First-principles data

TASK gives the (10-10) facet of Zr3Rh2PdAl3 (space group P-62m) (12.3 Å thin film) a density of states within about 0.2 eV of the Fermi level of 0.578 states/eV per atom. DFT (PBEsol) predicts that As substituting for Se (next to 1 Mo and 2 Re) in a sheet of TaMoReSe6 (1 in 18) (remark: doubtful: the moment doesn't fit the electron count, so bands are partly filled on this k-mesh) has a net spin moment of the cell of 0.723 μB and a largest spin moment on one atom of 0.093 μB.